Simulation summary

B2NP (R3m, #160), (11-20) surface plane, 8.7 Å film | PBE | CBM depth below vacuum 4.6 eV
S4SnTi, nanosheet | r²SCAN | CBM depth below vacuum 6.3 eV